With DFT (PBE), we obtain for SrScCu10 (P6/mmm) (at 16 GPa) a change in cell volume of -11.65 %.

With DFT (PBE), we obtain for ScNbO4 (P-4m2) (at 8 GPa) a change in cell volume of -4.367 %.

With rev-vdW-DF2, we obtain for MgS$_2$Sn (P4mm, no. 99) (under 2 GPa pressure) a change in cell volume of -7.563 %.

With rev-vdW-DF2, we obtain for BiO$_3$Ru (P4mm, no. 99) (under 5 GPa pressure) a change in cell volume of -3.121 %.